DFT-PBEsol gives NaInPCl [P2/m] (at 3 GPa) a computed band gap Eg of 0.0 eV.